## N substituting for O near the a-Al2O3/a-InGaZn4O7 interface, 0.0 Å from interface 1 in a-Al2O3, coordinated by 2 Al and 2 Zn
r2SCAN results
remark: one site in one model; one charge is only metastable; the glass itself may hold the carrier; a lower electronic state wasn't relaxed; includes a wider rearrangement of the stack; the same calculation in HSE06 missed its lab check
thermodynamic charge-state transition energy (+3/+2) measured from the valence band top of amorphous InGaZn4O7: -0.23 eV